Computed values

Compound  Theory  Remark  Result
amorphous Ge₂₀Sb₅S₄₈Te₂₇  r2SCAN+rVV10  a learned potential made the glass  harmonic vibrational heat capacity per unit mass at 100 K 0.215 J/g·K; harmonic vibrational heat capacity per unit mass at 150 K 0.265 J/g·K; harmonic vibrational heat capacity per unit mass at 200 K 0.295 J/g·K; harmonic vibrational heat capacity per unit mass at 250 K 0.313 J/g·K; harmonic vibrational heat capacity per unit mass at 300 K 0.324 J/g·K; harmonic vibrational heat capacity per unit mass at 400 K 0.336 J/g·K
amorphous 84.5ZnO-7In₂O₃-8.6SnO₂ (mol%)  r2SCAN+rVV10  a learned potential made the glass  specific mass 5.92 g cm⁻³
amorphous 76SiO₂-24MgO (mol%)  r2SCAN+rVV10  a learned potential made the glass  specific mass 2.38 g cm⁻³
amorphous 40WO₃-22PbO-38TeO₂ (mol%)  r2SCAN+rVV10  a learned potential made the glass  specific mass 6.54 g cm⁻³
amorphous Ge₃₄As₂₉Se₃₇  r2SCAN+rVV10  a learned potential made the glass  harmonic vibrational heat capacity per unit mass at 100 K 0.222 J/g·K; harmonic vibrational heat capacity per unit mass at 150 K 0.270 J/g·K; harmonic vibrational heat capacity per unit mass at 200 K 0.293 J/g·K; harmonic vibrational heat capacity per unit mass at 250 K 0.305 J/g·K; harmonic vibrational heat capacity per unit mass at 300 K 0.312 J/g·K; harmonic vibrational heat capacity per unit mass at 400 K 0.320 J/g·K
amorphous 76.1ZrO₂-8.7La₂O₃-15.2SiO₂ (mol%)  r2SCAN+rVV10  a learned potential made the glass  harmonic vibrational heat capacity per unit mass at 500 K 0.533 J/g·K; harmonic vibrational heat capacity per unit mass at 600 K 0.552 J/g·K
amorphous Hf₀.₆₂Si₀.₃₈O₁.₂₈₆N₀.₄₇₆  r2SCAN+rVV10  a learned potential made the glass  gravimetric density 7.132 g cm⁻³; modulus of elasticity in tension 136.950 GPa; ⟨CN_cation⟩ 5.265; average bond length 1.989 Å; energy of formation from the elements -2.849 eV per atom
amorphous Si₀.₈₅Sr₀.₁₅O₀.₇₀₅N₀.₇₆₃  r2SCAN+rVV10  a learned potential made the glass  ⟨Z*⟩ of N -2.21 e; ⟨Z*⟩ of O -1.90 e; ⟨Z*⟩ of Si 3.11 e; ⟨Z*⟩ of Sr 2.54 e
amorphous C₅₇H₄₃ (ρ = 2.481 g/cm³)  r2SCAN+rVV10  a learned potential made the glass; the glass is under strong stress; this method failed its lab check; its conductivities tend to be low  Allen-Feldman thermal conductivity at 600 K 2.42 W m-1 K-1
amorphous 59SiO₂-28BaO-13MgO (mol%)  r2SCAN+rVV10  a learned potential made the glass  Cahill minimum lattice thermal conductivity at 300 K 0.79 W m-1 K-1; glass-limit thermal conductivity from Cahill's formula for T ≫ ΘD 0.86 W m-1 K-1; longitudinal sound speed cL 4.55 km s⁻¹; transverse elastic wave velocity 2.45 km s⁻¹
amorphous Zr66Hf34 oxide  r2SCAN+rVV10  a learned potential made the glass  ⟨Z*⟩ of Hf 5.06 e; ⟨Z*⟩ of O -2.57 e; ⟨Z*⟩ of Zr 5.18 e
amorphous Fe₆₆B₁₈Hf₁₆  r2SCAN meta-GGA  a learned potential made the glass; this method failed its lab check  κph at 300 K 0.56 W m-1 K-1